We ran HSE06 on a Zr atom (bonded to 6 O at 2.10 to 2.22 Å; 2.2 Å from the defect's centre; 2.6 Å into the amorphous ZrO2 from the interface) at an O vacancy (charge 0; 1.9 Å into the amorphous ZrO2 from the interface) in a stack of amorphous ZrO2 on amorphous Al2O3 (remark: one small model of the interface) and found that its intrinsic-atomic-orbital (IAO) charge of Zr (ground state) is 1.37 e.